Mg3Bi2 (P-3m1): calculated and measured properties

Density. Calculations give 6.27 g/cm³ with HSE06+D3. In the lab it is 5.95 g/cm³, 5.945 g/cm³ (298 K) and 5.94 g/cm³ (hexagonal).

Formation energy. Calculations give -0.321 eV/atom with HSE06+D3. In the lab it is -132 kJ/mol, or -0.273 eV/atom (formation enthalpy, 298 K, Knudsen effusion mass spectrometry).